r2SCAN predicts that O<sub>13</sub>Pb<sub>4</sub>Sb<sub>3</sub>Zr in R3m, #160 has a resistivity times mean free path along worst axis of 45.8 ×10⁻¹⁶ Ω m².

r2SCAN predicts that Sn<sub>4</sub>YZr<sub>6</sub> in R-3m, #166 has a resistivity times mean free path along worst axis of 39.0 ×10⁻¹⁶ Ω m².

r2SCAN predicts that La2AgZn4Al3 in P-4m2 has a resistivity times mean free path along worst axis of 21.3 ×10⁻¹⁶ Ω m².

r2SCAN gives Ge<sub>5</sub>Sr in Imma, #74 a resistivity times mean free path along worst axis of 77.6 ×10⁻¹⁶ Ω m².

r2SCAN predicts that BaPtSn<sub>2</sub>Zn in P4/nmm, #129 has a resistivity times mean free path along worst axis of 34.5 ×10⁻¹⁶ Ω m².

r2SCAN gives La<sub>14</sub>Pt<sub>6</sub>Ru<sub>3</sub> in P3m1, #156 a resistivity times mean free path along worst axis of 40.9 ×10⁻¹⁶ Ω m².

r2SCAN gives Al<sub>3</sub>Ir<sub>2</sub>Y<sub>2</sub> in C2/m, #12 a resistivity times mean free path along worst axis of 23.1 ×10⁻¹⁶ Ω m².

r2SCAN predicts that CrNiV<sub>6</sub> in Cmmm, #65 has a resistivity times mean free path along worst axis of 14.4 ×10⁻¹⁶ Ω m² and a spin polarisation of current of -5 %.

r2SCAN predicts that RhY<sub>3</sub>Zn<sub>8</sub> in R3m, #160 has a resistivity times mean free path along worst axis of 53.8 ×10⁻¹⁶ Ω m².

r2SCAN predicts that CrMnN<sub>2</sub> in I-42d, #122 has a resistivity times mean free path along worst axis of 68.3 ×10⁻¹⁶ Ω m² and a spin polarisation of current of 82 %.

r2SCAN gives BaNb<sub>4</sub>O<sub>12</sub>Sr<sub>3</sub> in P4/mmm, #123 a resistivity times mean free path along worst axis of 15.1 ×10⁻¹⁶ Ω m².

r2SCAN gives CoSc<sub>2</sub>Si<sub>3</sub> in Cm, #8 a resistivity times mean free path along worst axis of 22.8 ×10⁻¹⁶ Ω m².

r2SCAN predicts that MgAg6Au5 in C2/m has a resistivity times mean free path along worst axis of 12.7 ×10⁻¹⁶ Ω m².

r2SCAN gives VNi12Si3 in P4/mmm a resistivity times mean free path along worst axis of 85.3 ×10⁻¹⁶ Ω m² and a spin polarisation of current of 5 %.

r2SCAN predicts that AlPt<sub>12</sub>Sn<sub>3</sub> in P4/mmm, #123 has a resistivity times mean free path along worst axis of 90.3 ×10⁻¹⁶ Ω m².

r2SCAN gives Au<sub>2</sub>Sb<sub>3</sub> in R-3m, #166 a resistivity times mean free path along worst axis of 8.55 ×10⁻¹⁶ Ω m².

r2SCAN gives Ag<sub>3</sub>Al<sub>8</sub>Y<sub>3</sub> in Immm, #71 a resistivity times mean free path along worst axis of 42.5 ×10⁻¹⁶ Ω m².

r2SCAN+rVV10 gives PSTe<sub>2</sub>Y<sub>4</sub> in P2/m, #10 a resistivity times mean free path along worst axis of 50.8 ×10⁻¹⁶ Ω m².

r2SCAN predicts that Ag<sub>8</sub>GaIn<sub>4</sub> in Pmm2, #25 has a resistivity times mean free path along worst axis of 18.6 ×10⁻¹⁶ Ω m².

r2SCAN gives SrLa2Ir9 in R-3m a resistivity times mean free path along worst axis of 18.8 ×10⁻¹⁶ Ω m².

r2SCAN gives CaRhSn in P4/nmm, #129 a resistivity times mean free path along worst axis of 22.9 ×10⁻¹⁶ Ω m².

r2SCAN gives Ag<sub>2</sub>BaIn<sub>2</sub> in I4/mmm, #139 a resistivity times mean free path along worst axis of 26.9 ×10⁻¹⁶ Ω m².

r2SCAN predicts that Ba2PdAu3Sn4 in P-4m2 has a resistivity times mean free path along worst axis of 34.5 ×10⁻¹⁶ Ω m².

r2SCAN gives Ge<sub>4</sub>La<sub>5</sub> in Pnma, #62 a resistivity times mean free path along worst axis of 217 ×10⁻¹⁶ Ω m² and a spin polarisation of current of 54 %.

r2SCAN gives PdPt in Pmmn, #59 a resistivity times mean free path along worst axis of 6.48 ×10⁻¹⁶ Ω m² and a spin polarisation of current of 3 %.

r2SCAN predicts that Mg<sub>2</sub>Pd<sub>8</sub>Se in Immm, #71 has a resistivity times mean free path along worst axis of 21.3 ×10⁻¹⁶ Ω m².

r2SCAN gives AgPdPtSc in Pmmm, #47 a resistivity times mean free path along worst axis of 49.1 ×10⁻¹⁶ Ω m².

r2SCAN gives Ti5CrRu4 in P4/mmm a resistivity times mean free path along worst axis of 28.1 ×10⁻¹⁶ Ω m² and a spin polarisation of current of 11 %.

r2SCAN gives Ni<sub>4</sub>Rh<sub>2</sub>Zn in C2/m, #12 a resistivity times mean free path along worst axis of 11.1 ×10⁻¹⁶ Ω m² and a spin polarisation of current of 50 %.

r2SCAN predicts that Ag<sub>2</sub>Au<sub>3</sub>Pd<sub>4</sub> in C2/m, #12 has a resistivity times mean free path along worst axis of 13.4 ×10⁻¹⁶ Ω m².

r2SCAN predicts that Bi3AuO7 in C2221 has a resistivity times mean free path along worst axis of 346 ×10⁻¹⁶ Ω m².

r2SCAN gives CaRhAs in P-62m a resistivity times mean free path along worst axis of 303 ×10⁻¹⁶ Ω m².